{"compound": "bare MgO(100)", "system": "etch step COF2(g) → COF (on 1 Mg and 1 O) + F (on 2 Mg), with the surface's Mg-O parted (COF2 breaking its C-F bond), 1.41 nm² cell", "method": "HSE06-D3(BJ)//r²SCAN+rVV10", "calculated pre-reaction bandgap of the thin slab with surface states [eV]": 4.86, "slab valence band maximum (VBM) including surface states, relative to vacuum, before reaction [eV]": -6.12, "energy of the lowest unoccupied state of the initial slab, referenced to vacuum [eV]": -1.26}
{"compound": "(0001) surface of α-Al2O3, hydroxylated with 15.3 bridging OH per nm²", "system": "reaction O-H* + ZnMe2 → O-ZnMe* + CH4 (first ligand exchange), computational cell spanning 1.37 nm^2", "method": "HSE06-D3(BJ)//r²SCAN+rVV10", "calculated pre-reaction bandgap of the thin slab with surface states included [eV]": 5.65, "highest occupied orbital energy E_HOMO of the unreacted slab (vacuum level at zero) [eV]": -6.33, "E_LUMO of the slab vs. vacuum (before the step) [eV]": -0.68, "calculated band gap of the thin slab at the transition state (surface states included) [eV]": 4.80, "calculated thin-slab Eg including surface states after reaction and desorption of any gaseous byproduct [eV]": 5.54, "vacuum-referenced highest occupied level of the reacted slab once any volatile product has desorbed [eV]": -6.54}
{"compound": "amorphous Si3N4 with 4.3 F and 4.3 NH per nm²", "system": "etch step (*N)3SiF + Cl(g) → (*N)2SiClF + *N• (Cl• breaking the Si-N back bond, from the Si side), at a site with one Si that starts bonded to F at 1.58, N at 1.73, N at 1.77 and N at 1.80 Å, whose 1.80 Å bond breaks, 1.16 nm² cell", "method": "HSE06-D3(BJ)//r²SCAN+rVV10", "remark": "its edge-sharing tetrahedra may be unusually reactive; one patch of a glass that a learned potential made; one site of one small amorphous model; the surface is metastable, as it has a lower form", "calculated Eg of the thin slab with adsorbed products, surface states included [eV]": 2.00}
{"compound": "α-quartz SiO2(10-10) with 7.6 vicinal silanols per nm²", "system": "etch step (*O)SiF3 + HF(g) + H2O(g) → *OH + H2O(g) + SiF4(g) (HF breaking the last Si-O back bond, with H2O as the proton's relay; once the site has reacted with 2 HF), 1.31 nm² cell", "method": "HSE06-D3(BJ)//r²SCAN+rVV10", "calculated pre-reaction bandgap of the thin slab with surface states [eV]": 7.28, "slab valence band maximum (VBM) including surface states, relative to vacuum, before reaction [eV]": -9.28, "energy of the lowest unoccupied state of the initial slab, referenced to vacuum [eV]": -2.00, "calculated Eg (thin slab with surface states, after the step, any gaseous product desorbed) [eV]": 7.42, "vacuum-referenced energy of the slab's highest occupied state after reaction and desorption of any volatile product [eV]": -9.48, "E_LUMO of the reacted slab (E_vac = 0, any gas product removed) [eV]": -2.06}
{"compound": "fluorinated wurtzite ZnO(10-10), with 11.9 F per nm²", "system": "etch step HF(g) → F (on 3 Zn) + H (on 1 O), with the surface's O-Zn parted (HF splitting its H-F bond, starting over Zn and O), 1.34 nm² cell", "method": "HSE06-D3(BJ)//r²SCAN+rVV10", "remark": "the surface is metastable, as it has a lower form", "calculated pre-reaction bandgap of the thin slab with surface states [eV]": 3.03, "slab valence band maximum (VBM) including surface states, relative to vacuum, before reaction [eV]": -8.91, "energy of the lowest unoccupied state of the initial slab, referenced to vacuum [eV]": -5.89, "calculated Eg of the thin slab with adsorbed products, surface states included [eV]": 2.96}
{"compound": "GaN(10-10) with NH2 and H coadsorbed on all surface Ga and N sites, respectively (one per site)", "system": "reaction N-H* + InMe3 → N-InMe2* + CH4 (first ligand exchange), computational cell spanning 0.99 nm^2", "method": "HSE06-D3(BJ)//r²SCAN+rVV10", "calculated pre-reaction bandgap of the thin slab with surface states included [eV]": 3.57, "highest occupied orbital energy E_HOMO of the unreacted slab (vacuum level at zero) [eV]": -5.72, "E_LUMO of the slab vs. vacuum (before the step) [eV]": -2.15, "calculated band gap of the thin slab at the transition state (surface states included) [eV]": 2.19, "calculated thin-slab Eg including surface states after reaction and desorption of any gaseous byproduct [eV]": 2.96, "vacuum-referenced highest occupied level of the reacted slab once any volatile product has desorbed [eV]": -5.71}
{"compound": "Ge(111), with one H on each top Ge atom", "system": "etch step (*Ge)SiH2Cl + H2O(g) → *GeH + SiH2Cl(OH)(g) (H2O breaking the last Si-Ge back bond), 1.25 nm² cell", "method": "r²SCAN+rVV10", "remark": "its k-points omit Γ, so the gap may be too wide", "calculated pre-reaction bandgap of the thin slab with surface states [eV]": 1.49, "calculated thin-slab band gap including surface states at the transition state [eV]": 1.44, "calculated Eg (thin slab with surface states, after the step, any gaseous product desorbed) [eV]": 1.49}
{"compound": "Si(100)-(2×1), with one F on each dimer atom", "system": "etch step F2(g) → F (on a further Si) + F (on the site's neighbour Si), with the surface's P-Si and Si-Si parted (the first reaction of F2 near the Si-Si back bond of (*Si)2(*SiF)SiF; doped with P; P in place of a subsurface Si, two bonds from the site), 1.18 nm² cell", "method": "HSE06-D3(BJ)//r²SCAN+rVV10", "remark": "for very heavy doping, and the dopant's effect is uncertain by about 0.1 eV; its k-points omit Γ, so the gap may be too wide", "calculated Eg of the thin slab with adsorbed products, surface states included [eV]": 1.47}
{"compound": "clean GaSb(110) surface", "system": "etch step *GaBr + HBr(g) → *GaBr-Br + H (on 1 Sb), where Br is shared with Ga (HBr splitting its H-Br bond; once the site has reacted with 1 HBr), lateral cell size: 1.58 nm²", "method": "HSE06-D3(BJ)//r²SCAN+rVV10", "remark": "its k-points omit Γ, so the gap may be too wide; the molecule first splits at other atoms; the saddle covers only a later part of the step", "calculated thin-slab band gap including surface states at the transition state [eV]": 1.52}
{"compound": "clean In0.5Ga0.5As(110) surface", "system": "etch step *GaBr2 + HBr(g) → *GaBr2-Br + H (on 1 As), where Br is shared with In (HBr splitting its H-Br bond; once the site has reacted with 2 HBr), lateral cell size: 1.46 nm²", "method": "r²SCAN+rVV10", "remark": "its k-points omit Γ, so the gap may be too wide; the alloy is an ordered stand-in", "calculated pre-reaction bandgap of the thin slab with surface states [eV]": 1.59, "calculated Eg of the thin slab with adsorbed products, surface states included [eV]": 1.49}
{"compound": "amorphous Si2N2O with 1.7 NH2, 3.4 OH and 3.4 NH per nm²", "system": "etch step (*O)Si(OH)3 + H2O(g) → *OH + Si(OH)4(g) (H2O breaking the last Si-O back bond, with a neighbouring group of the surface as the proton's relay; once the site has reacted with 2 H2O), at the Si that starts bonded to O at 1.62, O at 1.62, O at 1.63 and O at 1.63 Å, whose 1.62 Å bond breaks, 1.18 nm² cell", "method": "r²SCAN+rVV10", "remark": "one patch of a glass that a learned potential made; one site of one small amorphous model; the surface is metastable, as it has a lower form", "calculated pre-reaction bandgap of the thin slab with surface states [eV]": 4.48}
{"compound": "Ge-terminated Si(001)-2×1, otherwise clean", "system": "reaction AsH* → As* + H* (decomposition of an adsorbed fragment; the group's H moves to a surface Ge atom that is two bonds from its site) bridging the two atoms of one dimer (Ge and Ge), computational cell spanning 2.36 nm^2", "method": "r²SCAN+rVV10", "remark": "its k-points omit Γ, so the gap may be too wide; the path was followed in a higher electronic state", "calculated thin-slab Eg including surface states in the adsorbed-product state [eV]": 0.56}
{"compound": "hydroxylated m-HfO2(001) with 7.6 bridging OH per nm²", "system": "reaction O-TaCl4* + H2O → O-TaCl3(OH)* + HCl (co-reactant's ligand exchange; following O-H* + TaCl5 → O-TaCl4* + HCl; the grafted Ta is bonded to two O of the surface), computational cell spanning 1.06 nm^2", "method": "HSE06-D3(BJ)//r²SCAN+rVV10", "calculated pre-reaction bandgap of the thin slab with surface states included [eV]": 4.50, "highest occupied orbital energy E_HOMO of the unreacted slab (vacuum level at zero) [eV]": -8.46, "E_LUMO of the slab vs. vacuum (before the step) [eV]": -3.95}
{"compound": "F/4H-SiC(000-1) at a coverage of one F on every surface C site", "system": "etch step (*Si)3CF + HF(g) → (*Si)2CHF + *SiF (HF breaking the C-Si back bond), lateral cell size: 0.98 nm²", "method": "HSE06-D3(BJ)//r²SCAN+rVV10", "remark": "on the hexagonally stacked one of this polytype's two terraces", "calculated pre-reaction bandgap of the thin slab with surface states [eV]": 2.85, "slab valence band maximum (VBM) including surface states, relative to vacuum, before reaction [eV]": -8.43, "energy of the lowest unoccupied state of the initial slab, referenced to vacuum [eV]": -5.58}
{"compound": "otherwise clean AlAs(110)", "system": "reaction AsH3(g) + Cl* → AsH2* + HCl(g) (exchange with a surface group; the molecule's H atom bonds to the surface group's Cl atom, and the rest of the molecule stays on the surface) at a surface Al atom, a neighbouring As bears H, 1.36 nm² cell", "method": "HSE06-D3(BJ)//r²SCAN+rVV10", "remark": "its k-points omit Γ, so the gap may be too wide; the saddle may be that of another motion", "calculated band gap of the thin slab at the transition state (surface states included) [eV]": 2.26}
{"compound": "hydroxylated m-ZrO2(001) with 7.5 bridging OH per nm²", "system": "reaction O-Ti(OiPr)3* + H2O → O-Ti(OH)(OiPr)2* + iPrOH (co-reactant's ligand exchange; following O-H* + Ti(OiPr)4 → O-Ti(OiPr)3* + iPrOH; the grafted Ti is bonded to two O and one OH of the surface), computational cell spanning 1.07 nm^2", "method": "HSE06-D3(BJ)//r²SCAN+rVV10", "calculated pre-reaction bandgap of the thin slab with surface states included [eV]": 5.21, "highest occupied orbital energy E_HOMO of the unreacted slab (vacuum level at zero) [eV]": -6.97, "E_LUMO of the slab vs. vacuum (before the step) [eV]": -1.76, "calculated band gap of the thin slab at the transition state (surface states included) [eV]": 4.67, "calculated thin-slab Eg including surface states after reaction and desorption of any gaseous byproduct [eV]": 5.31, "vacuum-referenced highest occupied level of the reacted slab once any volatile product has desorbed [eV]": -7.03}